Simulation summary

With optB88-vdW on rev-vdW-DF2 geometries, we obtain for an ordered monolayer of the thiol C6H6S (R-SH → RS* + ½ H2, R = phenyl) on bare Cu(100) (3.94 molecules per nm², 2 per cell) (remark: not checked against measurements; noisy by about 0.05 eV) a WF of the uncoated surface of 4.84 eV.